Relaxed structures from a DFT study of NiCl2 adsorbed on Ni/Si-terminated NiSi(111) precovered with 2.6 Si per nm²

They can include metastable forms and reference structures, such as a clean host or a free molecule. Learned potentials proposed many of the starting structures, and made any amorphous part.

A slab (Cl2Ni43Si51), relaxed in rev-vdW-DF2 with the first 51 atoms held:
96
Lattice="12.2077 0 0 -3.6401 9.4845 0 0 0 25" pbc="T T F"
Si 10.925 0.632 6
Si 5.643 3.794 6
Si 0.36 6.955 6
Ni 10.224 2.833 6.214
Ni 4.942 5.995 6.214
Ni -0.341 9.156 6.214
Si 5.426 0.475 6.349
Si 0.144 3.637 6.349
Si 7.069 6.798 6.349
Si 1.746 1.488 6.425
Si 8.671 4.65 6.425
Si 3.389 7.811 6.425
Ni 3.874 2.291 6.56
Ni -1.409 5.453 6.56
Ni 5.516 8.614 6.56
Si 8.455 1.331 6.774
Si 3.172 4.492 6.774
Si -2.11 7.654 6.774
Ni 6.365 2.25 7.511
Ni 1.083 5.412 7.511
Ni 8.008 8.573 7.511
Ni -0.119 1.743 7.78
Ni 6.806 4.905 7.78
Ni 1.523 8.066 7.78
Si 9.998 2.662 8.517
Si 4.716 5.824 8.517
Si -0.567 8.985 8.517
Ni 2.372 1.702 8.731
Ni 9.297 4.863 8.731
Ni 4.015 8.025 8.731
Si 6.102 0.357 8.942
Si 4.499 2.505 8.866
Si 0.82 3.518 8.942
Si -0.783 5.667 8.866
Si 7.745 6.68 8.942
Si 6.142 8.828 8.866
Ni 8.229 1.16 9.077
Ni 2.947 4.321 9.077
Ni -2.336 7.483 9.077
Si 0.603 0.2 9.291
Si 7.528 3.361 9.291
Si 2.246 6.522 9.291
Ni 10.721 1.119 10.028
Ni 5.438 4.28 10.028
Ni 0.156 7.441 10.028
Ni 4.236 0.612 10.296
Ni -1.046 3.773 10.296
Ni 5.879 6.934 10.296
Si 2.147 1.531 11.033
Si 9.072 4.692 11.033
Si 3.789 7.854 11.033
Ni 6.745 0.577 11.216
Ni 8.379 6.883 11.206
Ni 1.443 3.736 11.252
Si 8.871 1.346 11.415
Si 5.192 2.386 11.438
Si 3.581 4.507 11.426
Si -0.127 5.553 11.44
Si -1.71 7.696 11.422
Si 6.828 8.696 11.472
Ni 0.379 0.02 11.609
Ni 7.316 3.199 11.625
Ni 2.022 6.348 11.6
Si -0.31 2.232 11.796
Si 6.577 5.38 11.769
Si 1.351 8.564 11.766
Ni 9.798 3.127 12.505
Ni 4.486 6.302 12.54
Ni -0.812 9.45 12.654
Ni 3.329 2.55 12.807
Ni 4.953 8.887 12.821
Ni -1.964 5.754 12.87
Si 8.092 6.663 13.448
Si 6.567 0.356 13.543
Si 1.254 3.474 13.581
Ni 5.744 2.496 13.714
Ni 0.459 5.593 13.678
Ni 7.32 8.816 13.793
Ni 1.268 8.138 13.943
Si 9.571 1.214 14.025
Ni -0.487 1.867 13.998
Si 7.904 2.944 14.025
Si 4.321 4.356 14.024
Ni 6.509 4.985 13.977
Si 2.599 6.072 13.998
Si -2.747 9.411 13.969
Si -0.864 7.455 14.103
Si 4.239 0.894 14.333
Si 5.777 7.181 14.348
Si -1.175 4.058 14.352
Si 3.628 8.023 14.925
Si 2.082 1.723 14.955
Si 8.885 4.899 14.951
Ni 9.34 7.432 15.144
Cl -1.038 7.737 16.457
Cl 8.362 5.909 16.824

A slab (Cl2Ni43Si51), relaxed in rev-vdW-DF2 with the first 51 atoms held:
96
Lattice="12.2077 0 0 -3.6401 9.4845 0 0 0 25" pbc="T T F"
Si 10.925 0.632 6
Si 5.643 3.794 6
Si 0.36 6.955 6
Ni 10.224 2.833 6.214
Ni 4.942 5.995 6.214
Ni -0.341 9.156 6.214
Si 5.426 0.475 6.349
Si 0.144 3.637 6.349
Si 7.069 6.798 6.349
Si 1.746 1.488 6.425
Si 8.671 4.65 6.425
Si 3.389 7.811 6.425
Ni 3.874 2.291 6.56
Ni -1.409 5.453 6.56
Ni 5.516 8.614 6.56
Si 8.455 1.331 6.774
Si 3.172 4.492 6.774
Si -2.11 7.654 6.774
Ni 6.365 2.25 7.511
Ni 1.083 5.412 7.511
Ni 8.008 8.573 7.511
Ni -0.119 1.743 7.78
Ni 6.806 4.905 7.78
Ni 1.523 8.066 7.78
Si 9.998 2.662 8.517
Si 4.716 5.824 8.517
Si -0.567 8.985 8.517
Ni 2.372 1.702 8.731
Ni 9.297 4.863 8.731
Ni 4.015 8.025 8.731
Si 6.102 0.357 8.942
Si 4.499 2.505 8.866
Si 0.82 3.518 8.942
Si -0.783 5.667 8.866
Si 7.745 6.68 8.942
Si 6.142 8.828 8.866
Ni 8.229 1.16 9.077
Ni 2.947 4.321 9.077
Ni -2.336 7.483 9.077
Si 0.603 0.2 9.291
Si 7.528 3.361 9.291
Si 2.246 6.522 9.291
Ni 10.721 1.119 10.028
Ni 5.438 4.28 10.028
Ni 0.156 7.441 10.028
Ni 4.236 0.612 10.296
Ni -1.046 3.773 10.296
Ni 5.879 6.934 10.296
Si 2.147 1.531 11.033
Si 9.072 4.692 11.033
Si 3.789 7.854 11.033
Ni 6.74 0.563 11.187
Ni 1.461 3.741 11.206
Ni 8.385 6.893 11.243
Si 8.86 1.362 11.426
Si 3.595 4.518 11.432
Si -0.091 5.547 11.433
Si -1.688 7.695 11.44
Si 6.807 8.715 11.431
Si 5.189 2.374 11.458
Ni 0.371 0.025 11.601
Ni 7.309 3.185 11.604
Ni 2.034 6.349 11.613
Si -0.297 2.24 11.783
Si 6.608 5.397 11.785
Si 1.268 8.53 11.783
Ni 2.851 0.009 12.58
Ni 9.754 3.122 12.64
Ni 4.501 6.314 12.551
Ni 3.338 2.576 12.815
Ni -1.94 5.707 12.805
Ni 4.966 8.901 12.845
Si 6.428 0.296 13.395
Si 1.282 3.482 13.52
Si 8.196 6.627 13.56
Ni 5.698 2.478 13.741
Ni 0.468 5.628 13.71
Ni 7.38 8.76 13.684
Ni -0.4 1.797 13.966
Si 7.843 3.06 13.958
Si 4.295 4.361 14.042
Ni 6.456 4.997 13.975
Si 2.619 6.114 14.028
Si -0.94 7.507 14.025
Ni 1.231 8.133 14.006
Si -2.685 9.181 13.986
Si 9.665 1.106 14.205
Si -1.045 4.025 14.342
Si 5.834 7.19 14.351
Si 4.365 0.834 14.723
Si 2.141 1.575 14.691
Si 9.005 4.874 14.943
Si 3.694 8.074 14.903
Ni 7.578 1.067 15.149
Cl 9.361 1.21 16.547
Cl 5.552 1.143 16.634

A slab (Cl2Ni43Si51), relaxed in rev-vdW-DF2 with the first 51 atoms held:
96
Lattice="12.2077 0 0 -3.6401 9.4845 0 0 0 25" pbc="T T F"
Si 10.925 0.632 6
Si 5.643 3.794 6
Si 0.36 6.955 6
Ni 10.224 2.833 6.214
Ni 4.942 5.995 6.214
Ni -0.341 9.156 6.214
Si 5.426 0.475 6.349
Si 0.144 3.637 6.349
Si 7.069 6.798 6.349
Si 1.746 1.488 6.425
Si 8.671 4.65 6.425
Si 3.389 7.811 6.425
Ni 3.874 2.291 6.56
Ni -1.409 5.453 6.56
Ni 5.516 8.614 6.56
Si 8.455 1.331 6.774
Si 3.172 4.492 6.774
Si -2.11 7.654 6.774
Ni 6.365 2.25 7.511
Ni 1.083 5.412 7.511
Ni 8.008 8.573 7.511
Ni -0.119 1.743 7.78
Ni 6.806 4.905 7.78
Ni 1.523 8.066 7.78
Si 9.998 2.662 8.517
Si 4.716 5.824 8.517
Si -0.567 8.985 8.517
Ni 2.372 1.702 8.731
Ni 9.297 4.863 8.731
Ni 4.015 8.025 8.731
Si 6.102 0.357 8.942
Si 4.499 2.505 8.866
Si 0.82 3.518 8.942
Si -0.783 5.667 8.866
Si 7.745 6.68 8.942
Si 6.142 8.828 8.866
Ni 8.229 1.16 9.077
Ni 2.947 4.321 9.077
Ni -2.336 7.483 9.077
Si 0.603 0.2 9.291
Si 7.528 3.361 9.291
Si 2.246 6.522 9.291
Ni 10.721 1.119 10.028
Ni 5.438 4.28 10.028
Ni 0.156 7.441 10.028
Ni 4.236 0.612 10.296
Ni -1.046 3.773 10.296
Ni 5.879 6.934 10.296
Si 2.147 1.531 11.033
Si 9.072 4.692 11.033
Si 3.789 7.854 11.033
Ni 6.725 0.57 11.234
Ni 1.456 3.73 11.236
Ni 8.376 6.883 11.217
Si 8.854 1.321 11.408
Si 3.585 4.502 11.419
Si -0.106 5.537 11.447
Si -1.706 7.655 11.435
Si 5.186 2.383 11.454
Si 6.827 8.69 11.522
Ni 0.38 0.016 11.608
Ni 7.312 3.198 11.628
Ni 2.023 6.342 11.592
Si -0.291 2.235 11.774
Si 6.597 5.39 11.794
Si 1.344 8.549 11.793
Ni 9.808 3.102 12.451
Ni 4.492 6.293 12.504
Ni -0.78 9.432 12.528
Ni 3.316 2.572 12.815
Ni -1.964 5.712 12.826
Ni 4.932 8.893 12.853
Si 8.156 6.698 13.501
Si 6.507 0.348 13.58
Si 1.274 3.546 13.585
Ni 5.706 2.494 13.74
Ni 0.44 5.66 13.703
Ni 7.323 8.852 13.837
Si 0.987 0.03 13.921
Si 9.566 1.26 13.983
Ni -0.473 1.895 13.963
Si 7.87 2.936 14.039
Si 4.317 4.387 14.029
Ni 6.516 5.01 14.022
Si 2.602 6.139 13.973
Ni 1.163 8.167 13.996
Si -0.996 7.491 14.12
Si 4.127 0.893 14.325
Si -1.132 4.046 14.295
Si 5.753 7.177 14.327
Si 8.944 4.876 14.86
Si 3.618 8.057 14.987
Si 2.021 1.857 15.064
Ni -2.931 7.753 15.256
Cl 7.496 8.669 16.351
Cl 9.151 5.807 16.798
